Calculated properties

1. Ta4CrGe2Si in I4/mcm, no. 140: PBE maximum atom-resolved spin moment 1.900 μB
2. Ba2SrTi3O9 in Amm2, no. 38: PBEsol first-shell O bond distance (max.) 2.114 Å